{"compound": "cobalt digermanide (CoGe2)", "space_group": "Fm-3m", "method": "DFT (r2SCAN)", "density [g/cm3]": 7.719, "mean NN distance [angstrom]": 2.425, "a-axis lattice constant [angstrom]": 5.601, "⟨d⟩ from the Ge site to its 4 NNs [angstrom]": 2.425, "measured": "CoGe2 (face-centered orthorhombic): density = 7.5 g/cm³"}
{"compound": "Hg4MgSe2Te3", "space_group": "I-4m2", "method": "DFT (r2SCAN)", "density [g/cm3]": 6.938, "mean NN distance [angstrom]": 2.744, "a-axis lattice constant [angstrom]": 4.550, "length of lattice vector c [angstrom]": 31.62, "⟨d⟩ from the Mg site to its 4 NNs [angstrom]": 2.785}